r²SCAN gives a neutral vacant Bi site (Va_Bi) in Bi4 Sc5 Te1 (I4/m, no. 87) (supercell of 30 atoms) an average displacement of first-nearest-neighbor atoms away from the defect site of 0.044 Å and a largest atomic shift in the host crystal of 0.059 Å.
HSE06 gives Ag1 Au1 Ba2 Sb2 (P-6m2, no. 187) an electronic DOS in a window of about ±0.4 eV centered on the Fermi energy of 0.040 states/eV per atom.
DSH predicts that a neutral vacant S site (Va_S) (site 6 of 6) in ordered W0.25Mo0.75S1.5Te0.5 (Pm, no. 6) (supercell of 24 atoms) has a calculated maximum bandgap in the neighbourhood of the Fermi energy of 0.380 eV and a calculated energy of the lowest unoccupied state relative to the highest occupied state of 0.380 eV.
HSE06 predicts that Sb on the Se site (Sb_Se) (site 2 of 7) in Ga4 Ge1 Se7 (Pc, no. 7) (1 out of 28) has an energy of substitution of 2.1 eV.
PBEsol predicts that the (10-10) K1 Te2 Y1 surface (R-3m, no. 166) (d_slab = 7.7 Å) has a surface energy σ of 0.6 J/m^2.
HISS predicts that a neutral vacant vanadium site (Va_V) (site 2 of 2) in Sb2 Se4 V1 (C2/m, no. 12) (supercell of 28 atoms) (remark: doubtful: the moment doesn't fit the electron count, so bands are partly filled on this k-mesh) has a calculated maximum bandgap in the neighbourhood of the Fermi energy of 1.408 eV, a calculated energy of the lowest unoccupied state relative to the highest occupied state of 0.000 eV, a net magnetic moment of the simulation cell (spin only) of 7.499 μB and a largest on-site spin moment of 2.682 μB.
r²SCAN gives Co1 Fe1 Ni3 (Cmcm, no. 63) a V/N of 11 Å³/atom.
r2SCAN+rVV10 predicts that Bi on the Ni site (Bi_Ni) in CdI2-type NiO2 (1 out of 9) has a calculated maximum bandgap in the neighbourhood of the Fermi energy of 1.020 eV and a calculated energy of the lowest unoccupied state relative to the highest occupied state of 0.000 eV.
vdW-DF3-opt1 gives In3 Sc2 Zn3 (Pmmm, no. 47) an electronic DOS in a window of about ±0.4 eV centered on the Fermi energy of 0.498 states/eV per atom.
optB88-vdW gives Hf2 Si1 (I4/mcm, no. 140) an electronic DOS in a window of about ±0.4 eV centered on the Fermi energy of 0.475 states/eV per atom.
PBEsol gives the (1 0 0) Hg1 S1 surface (Pmn21, no. 31) (d_slab = 3.8 Å) an IP of 5.2 eV. In experiments on Hg1 S1 (phase not stated), the ionisation energy is 5.9 eV (photoelectric threshold).
PBEsol gives the (001) surface of CuPdBiSe3 (P212121) (20.0 Å film) an IP of 5.1 eV.
PBEsol predicts that a neutral vacant P site (Va_P) (site 1 of 2) in Cd2 O7 P2 (P-1, no. 2) (supercell of 44 atoms) has a net magnetic moment of the simulation cell (spin only) of 1 μB and a largest on-site spin moment of 0.305 μB.
r²SCAN predicts that Ca5 Li3 Pt3 Sr1 (Cm, no. 8) has a formation energy of -0.5 eV/atom.
LDA predicts that Cl on the S site (Cl_S) (site 2 of 2) in Ag1 S2 Se1 Y4 (P2/m, no. 10) (1 out of 8) has an electronic DOS in a window of about ±0.4 eV centered on the Fermi energy of 0.555 states/eV per atom.
r²SCAN gives the (0 1 0) C6 Ta1 V5 surface (C2/m, no. 12) (d_slab = 8.9 Å) a mean nearest-neighbour distance of 2.015 Å, a film thickness (nucleus to nucleus) of 7.527 Å and a shortest interatomic distance of 1.943 Å.